A pair made of a Fe-on-Ga substitution and a Ca-on-Ga substitution in wurtzite gallium(III) nitride (charge +1, spin 5/2, about Cs symmetry, nucleus: Ga with 4 N at 1.93 to 1.96 Å, 3.21 Å from the atom with the most spin, mean of 2 alike) was studied in PBEsol on HSE06 geometries (remark: the ground state is unsure; not a gapped ground state in this method; the isotropic part lacks core polarization), where its Fermi contact term for ⁶⁹Ga equals 10.1 MHz and its b(⁶⁹Ga) (axial hf term, A∥ = a + 2b) equals 1.41 MHz.